rhombohedral Hf3MnCo8 (R3m) was studied in r2SCAN, where its magnetic moment equals 1.12 μB/atom.
Lu4SiS3 (I4/mmm) was studied in PBEsol, where its magnetic moment equals 0.00 μB/atom.